{"compound": "one Cr atom on free-standing graphene with a divacancy whose 4 rim atoms are replaced by N and O in turn", "system": "where it lands", "method": "r²SCAN+rVV10", "remark": "the spin state depends on the k-mesh", "μ_Cr (Hirshfeld) [μB]": 3.55, "total spin moment M_tot [μB]": 4}
{"compound": "one Cr atom on free-standing monolayer 1T-HfSe2 with two Se vacancies, one in each face and as close as they can be", "system": "where it lands", "method": "r²SCAN+rVV10", "remark": "the spin state depends on the k-mesh", "μ_Cr (Hirshfeld) [μB]": 4.23, "total spin moment M_tot [μB]": 2}